DFT results

At the r2SCAN+rVV10 level, Cr2TiO8 in P-3m1 shows a formation energy of -2.16 eV per atom. According to r2SCAN, Cu3Cd2Zn2Al3Te8Se2 in C2 has a formation energy of -0.52 eV per atom. At the r2SCAN level, TiNi5Te2 in I4/mmm (no spin) shows a formation energy of -0.22 eV per atom. According to r2SCAN, RhCdIn in Fddd has a formation energy of -0.32 eV per atom. At the r2SCANh level, CuMg23Mo7ReN32 in Cm shows a formation energy of -0.93 eV per atom. At the r2SCAN level, W2MoZn in P4/nmm shows a formation energy of 0.12 eV per atom. At the r2SCAN level, MnIr4Ga3 in Fd-3m shows a formation energy of -0.49 eV per atom. According to r2SCANh, hexagonal zinc monosulfide has a formation energy of -1.02 eV per atom. In the lab, ZnS (phase not stated) shows a formation enthalpy of -200.8 kJ/mol (298 K). At the r2SCAN level, La18OTe35 in Pm shows a formation energy of -1.64 eV per atom. At the r2SCAN level, Mg9PtSi10P20 in I-4 shows a formation energy of -0.49 eV per atom. At the r2SCAN+U level, orthorhombic LuFeO3 in Pnma shows a formation energy of -2.84 eV per atom. At the r2SCAN level, CaMgHf2O6 in R-3 shows a formation energy of -3.50 eV per atom.